Simulation summary

Task: estimate the DFT-HSE06 result for NiCuTe (F-43m, cubic).
Answer: density of electronic states g(E) within roughly 0.2 eV on either side of the Fermi level 0.391 states/eV per atom and mean Fermi speed 7.984 10⁵ m/s

Q: What does BEEF-vdW give for Sc2Si (P4/nmm, tetragonal)?
A: The density of electronic states g(E) within roughly 0.2 eV on either side of the Fermi level is 0.807 states/eV per atom.

Task: estimate the PBEsol+SOC result for MgNbAl4 (F-43m, cubic).
Answer: density of electronic states g(E) within roughly 0.2 eV on either side of the Fermi level 0.766 states/eV per atom

Task: estimate the r2SCAN+rVV10 result for NbRh2Al3 (P4/mmm) (-2% biaxial strain in the (001) plane).
Answer: density of electronic states g(E) within roughly 0.2 eV on either side of the Fermi level 0.364 states/eV per atom, E(ε) − E(0) 11.31 meV per atom and average in-plane normal stress (+ tensile, − compressive) -6.269 GPa

Task: estimate the DFT-r2SCAN result for Ca2PtAu3 (R-3m, rhombohedral).
Answer: density of electronic states g(E) within roughly 0.2 eV on either side of the Fermi level 0.453 states/eV per atom, isotropically averaged Drude plasma energy 4.636 eV, intraband plasma frequency ω_p (E ∥ ab) 4.979 eV, c-axis Drude plasma frequency 3.862 eV, mean ρ_0 × λ over crystal directions 15.56 10⁻¹⁶ Ω m² and basal-plane ρλ 13.92 10⁻¹⁶ Ω m²

Q: What does vdW-DF3-opt1 give for Au3Cu (P6_3/mmc, hexagonal)?
A: The density of electronic states g(E) within roughly 0.2 eV on either side of the Fermi level is 0.298 states/eV per atom.

Task: estimate the DFT-HSE06 result for CaIrSn (P4/nmm, tetragonal) (at 1.5 GPa).
Answer: density of electronic states g(E) within roughly 0.2 eV on either side of the Fermi level 0.372 states/eV per atom

Task: estimate the LAK result for PbMg2ZnSeTe3 (Amm2) (on the lattice of HgMg2ZnSeTe3).
Answer: density of electronic states g(E) within roughly 0.2 eV on either side of the Fermi level 0.122 states/eV per atom

Task: estimate the DFT-HSE06 result for Ta2MoCo (P4/mmm, tetragonal).
Answer: density of electronic states g(E) within roughly 0.2 eV on either side of the Fermi level 0.524 states/eV per atom and mean Fermi speed 3.795 10⁵ m/s

Task: estimate the DFT-r2SCAN result for La2Zn2Al4SiGe (Amm2).
Answer: density of electronic states g(E) within roughly 0.2 eV on either side of the Fermi level 0.494 states/eV per atom

Task: estimate the HISS result for B3Al2N3P2 (R3m, rhombohedral).
Answer: density of electronic states g(E) within roughly 0.2 eV on either side of the Fermi level 0.088 states/eV per atom

Q: What does LAK give for ZrMoGe4 (Cmmm, orthorhombic)?
A: The density of electronic states g(E) within roughly 0.2 eV on either side of the Fermi level is 0.364 states/eV per atom.